Computed values

HSE06 hybrid DFT predicts that interstitial H next to interstitial H in wurtzite AlN (space group P63mc) (charge -1, spin 1/2, about C3v symmetry, nucleus: Al with 4 N at 1.88 to 1.89 Å, 3.83 Å from the atom with the most spin, mean of 3 alike) (remark: this charge is never the stable one; the isotropic part lacks core polarization) has an isotropic ²⁷Al hyperfine coupling a of 2.78 MHz and an axial ²⁷Al hyperfine coupling b (A∥ = a + 2b) of 0.54 MHz. DD-PBE0 on HSE06 geometries predicts that a W_i center in α-alumina (space group R-3c) (charge +1, spin 1/2, about Ci symmetry, nucleus: Al with 6 O at 1.79 to 2.22 Å and 1 W at 2.28 Å, 2.28 Å from the atom with the most spin, mean of 2 alike) (remark: the isotropic part lacks core polarization) has an isotropic ²⁷Al hyperfine coupling a of -25.2 MHz and an axial ²⁷Al hyperfine coupling b (A∥ = a + 2b) of 0.70 MHz.